Formula & System & Functional & Remark & Change in electron barrier height at the top interface relative to the stoichiometric interface [eV] \\
\hline
orthorhombic (Pca2_1) HfO2(001) ferroelectric capacitor with W(110) electrodes at zero bias & 8 cation planes thick, bcc W strained to fit the film, abrupt single-domain model, polarization counted from cubic fluorite, with 1/2 O added for each outermost cation at its top interface, polarized toward the top interface & RPBE on r²SCAN+rVV10 geometries & not checked against measurements & -0.20 \\
ferroelectric Pca2_1 ZrO2(001) film sandwiched between Ti-terminated TiN(111) electrodes under short-circuit conditions & 8 cation planes thick, rock-salt TiN strained to fit the film, abrupt single-domain model, polarization counted from cubic fluorite, with 1/2 F added for each outermost cation at its top interface, polarized toward the top interface & LDA on r²SCAN+rVV10 geometries & not checked against measurements; a band edge is near the Fermi level in r2SCAN+rVV10, so carriers may spill into the film in the reference capacitor; electrons in the film probably pin an interface's barrier in the reference capacitor & 0.43 \\
ferroelectric Pca2_1 Hf0.5Zr0.5O2(001) film sandwiched between N-terminated TiN(111) electrodes under short-circuit conditions & 8 cation planes thick, ordered alloy, rock-salt TiN strained to fit the film, abrupt single-domain model, polarization counted from cubic fluorite, with 1 O added for each outermost cation at its top interface, polarized away from the top interface & RPBE on r²SCAN+rVV10 geometries & not checked against measurements; an electrode reconstructed; sensitive to spin; an electrode reconstructed in the reference capacitor & 0.99 \\
orthorhombic (Pca2_1) ZrO2(001) ferroelectric capacitor with Mo(110) electrodes at zero bias & 8 cation planes thick, bcc Mo strained to fit the film, abrupt single-domain model, polarization counted from cubic fluorite, with 1/2 O removed for each outermost cation at its top interface, polarized away from the top interface & LDA on r²SCAN+rVV10 geometries & not checked against measurements & -0.07 \\
Pca2_1 Hf0.5Zr0.5O2(111) ferroelectric capacitor with Ir(111) electrodes under short-circuit boundary conditions & 6 cation planes thick, ordered alloy, fcc Ir strained to fit the film, abrupt single-domain model, polarization counted from cubic fluorite, with 1 O added for each outermost cation at its top interface, polarized away from the top interface & RPBE on r²SCAN+rVV10 geometries & not checked against measurements & 1.01 \\
orthorhombic (Pca2_1) Hf0.5Zr0.5O2(001) ferroelectric capacitor with W(110) electrodes at zero bias & 8 cation planes thick, ordered alloy, bcc W strained to fit the film, abrupt single-domain model, polarization counted from cubic fluorite, with Hf in place of all the outermost cations at its top interface, polarized toward the top interface & PBEsol on r²SCAN+rVV10 geometries & not checked against measurements & -0.05 \\